Calculated properties

ωB97M-V/SMD//B3LYP-D4 run on transition state in the aqueous cleavage of the Ti-O bond of Ti(OH)3-OTi(OH)3 (a cluster model of TiO2) by water, 3 further explicit waters, in pure water, hydrolysis; at this point: Ti-O breaks finished: Wiberg index of the scissile Ti–O bond to the leaving group = 0.06, charge of the central Ti in Knizia's intrinsic atomic orbital scheme = 1.50 e, q_IAO(leaving O) = -0.76 e
rev-vdW-DF2//r²SCAN+rVV10 run on clean copper (111) surface, reaction [I]* + Ru(EtCp)2 → EtCp* + [I]Ru(EtCp) (Ru(EtCp)2 = bis(ethylcyclopentadienyl)ruthenium) at a full inhibitor layer of iodoethane (bound by EtI → C2H5* + I*; 2.7 per nm²), less one molecule per cell,, 1.48 nm² supercell (remark: not checked against measurements; an unconfirmed saddle) finished: TS energy relative to separated reactants = 1.22 eV, activation barrier from the adsorbed state = 2.15 eV
HSE06 on r²SCAN geometries run on amorphous In-Ga-Zn-O (In:Ga:Zn = 4:2:3), In atom (neighbours O at 2.05, 2.13, 2.14 and 2.34 Å; H at 1.77 Å; nearest metal Ga at 3.16 Å; 1.77 Å from the defect) at an O vacancy holding two H (charge 0; as two H on metals; the missing O was bonded to 3 In; nearest metals In at 2.0 Å, In at 2.2 Å, In at 2.3 Å, Ga at 3.0 Å and Zn at 3.1 Å) (remark: such values missed their lab check, which had only other elements; a learned potential made the glass) finished: ¹¹⁵In NQCC (C_Q) = -149 MHz, ηQ = 0.46
r2SCAN meta-GGA run on Mg-Ti co-doped wurtzite GaN with 16.7% Mg and 16.7% Ti on the cation sites, stress-free, Ga32Mg8Ti8N48 SQS supercell, one configuration, monodomain (remark: not checked against measurements) finished: stress-form piezoelectric constant (e33) = 1.07 C m⁻², stress-form piezoelectric constant (e31) = -0.40 C m⁻², stress-form piezoelectric constant (e15) = -0.21 C m⁻², effective piezoelectric stress coefficient e31,f of a clamped film = -0.80 C m⁻²
RPBE on rescaled r²SCAN geometries run on AlRu [Pm-3m], isolated [100] nanowire with a diameter of 0.48 nm, made, wire stoichiometry Al2Ru2, 4 atoms in the 1D unit cell finished: g(EF), electronic density of states per atom at the Fermi level = 0.881 states/(eV atom)
r²SCAN + T-matrix and Boltzmann transport run on 3C-SiC [F-43m], Ir on Si's site, charge +1, no free-carrier scattering (remark: this method missed its lab check on dopants that give free carriers; the defect's scattering is probably a little low) finished: lattice thermal conductivity at 300 K for a defect concentration of 1 × 10¹⁷ cm⁻³ = 499 W/(m·K), lattice thermal conductivity at 300 K for a defect concentration of 1 × 10¹⁸ cm⁻³ = 470 W/(m·K), phonon thermal conductivity at 300 K and a defect density of 1 × 10¹⁹ cm⁻³ = 371 W/(m·K), κ_latt(300 K) at a defect concentration of 1×10²⁰ cm⁻³ = 175 W/(m·K)
r²SCAN+rVV10 run on clean Si0.5Ge0.5(001)-(2×1), coherently strained to the Si lattice constant (−2.0%), reaction SiH2Cl2(g) → SiHCl2* + H* (dissociative adsorption) at the two atoms of one dimer (bare Si and bare Si), 2.36 nm² surface cell (remark: one random arrangement of the alloy) finished: zero-point vibrational energy (ZPVE) correction to the barrier height, measured from the adsorbed state = -0.02 eV, zero-point correction to ETS, with the separated reactants as the zero of energy = -0.01 eV, ΔZPE_ads before reaction = 0.01 eV, ZPE contribution to the overall reaction energy, from the separated reactants to the product = 0.02 eV
r²SCAN+rVV10 on rev-vdW-DF2 geometries run on OH/NH-terminated β-Si3N4(0001) (6.0 and 6.0 nm⁻², respectively), ordered monolayer of the silanetriol C6H8O3Si (O-H* + R-Si(OH)3 → O-Si(OH)2R* + H2O, R = phenyl) (remark: this kind of calculation missed its lab check; the silanes aren't cross-linked) finished: surface density that minimises the energy per molecule, of the two values 2 and 4 = 2.00 molecules/nm²
RPBE//r²SCAN+rVV10 run on α-cristobalite SiO2(101) with 4.9 Q3 silanols (single Si-OH) per nm², reaction O-SiMe2(NMe2)* + H2O → O-SiMe2(OH)* + HNMe2 (co-reactant's ligand exchange; following O-H* + SiMe2(NMe2)2 → O-SiMe2(NMe2)* + HNMe2; the grafted Si is bonded to one O of the surface), 1.63 nm² surface cell (remark: not checked against measurements) finished: E_ads of the unreacted molecule (negative = bound) = -0.36 eV, E_rxn (separated products vs. separated reactants) = -0.46 eV, energy of the separated products relative to the separated reactants, at the best site found = -0.76 eV, reaction energy excluding product desorption (separated reactants to adsorbed products) = -0.29 eV, E_des of the gaseous product = -0.17 eV
r²SCAN+rVV10 run on clean molybdenum (110) surface, reaction Hf(NMe2)4 → C8H23HfN4* + H* (by C-H scission; Hf(NMe2)4 = tetrakis(dimethylamido)hafnium) at a full inhibitor layer of (dimethylamino)trimethylsilane (bound by SiMe3(NMe2) → SiC5H14N* + ½ H2; 2.0 per nm²), less one molecule per cell,, 1.54 nm² supercell finished: Bader charge of the reacting Mo atom at the transition state = 0.16 e, Bader charge of the reacting C atom at the transition state = 0.11 e, Bader charge of the reacting H atom at the transition state = -0.17 e
transition-state theory on optB88-vdW//r²SCAN+rVV10 run on clean TiN (100) facet, ZrCl4 adsorbed on a full inhibitor layer of butanethiol (bound by BuSH → C4H9S* + ½ H2; 5.6 per nm²), 10 Pa gas pressure, 1.78 nm² cell (remark: not checked against measurements; the reference layer relaxed to a lower form; with estimated vibrations) finished: log10 of the fractional coverage of physisorbed or chemisorbed intact molecules in equilibrium with the gas at 250 °C, not counting reactions = -9.0
r²SCAN-D4//ωB97X-D3(BJ) run on dissociative electron capture by gaseous MoHF2 to give MoF2⁻ and atomic hydrogen (remark: not checked against measurements; a ground state's spin is unsure) finished: 0 K thermochemical threshold energy = 1.31 eV
RPBE on r²SCAN geometries run on Pt [Fm-3m], Si replacing Pt at the peak of the γ-surface path for a 1/6[11-2] displacement on (111) (remark: not checked against measurements) finished: segregation energy at the site closest to the fault plane (negative = bound) = -0.086 eV
rev-vdW-DF2 run on reaction Co(CH3CH(CH3)NCHCNCH(CH3)CH3)(iPr-dad)* → Co(iPr-dad)* + CH3CH(CH3)NCHCNCH(CH3)CH3* on Co/Si-terminated CoSi(100), iPr-dad: 1,4-diisopropyl-1,4-diazabutadiene (remark: this method missed its lab check; the saddle has no imaginary mode on a rigid slab; close to its periodic image, so may depend on the cell's size; the barrier may be too low, as DFT didn't follow the whole path) finished: activation energy (Ea) relative to the adsorbed reactant state = 0.79 eV
ωB97M-V//ωB97X-D3(BJ) run on gaseous TaOBr, name: bromooxotantalum finished: Ta 6s character of the excess-electron orbital in the relaxed anion = 66 %, Ta 5d character of the excess-electron orbital in the relaxed anion = 22 %, excess-electron MO fraction outside the free atoms' occupied AO shells (optimized anion) = 7 %, √⟨r²⟩ of the excess-electron orbital at the anion's equilibrium structure = 2.1 Å
r²SCAN ΔSCF run on amorphous form of InGaZnO4, Ga atom (with a share of the trapped electrons; neighbours O at 1.87, 1.88 and 1.98 Å; nearest metal Ga at 2.53 Å; 1.46 Å from the defect) at an O vacancy (charge 0; the missing O was bonded to 2 Ga and 1 Zn; nearest metals Ga at 1.4 Å, Ga at 1.5 Å, Zn at 2.8 Å, In at 2.9 Å and In at 3.4 Å) (remark: not checked against measurements; a learned potential made the glass; includes a lasting rearrangement of the glass) finished: Ga 2p core-level binding energy shift relative to the Ga average in the defect-free film = -0.43 eV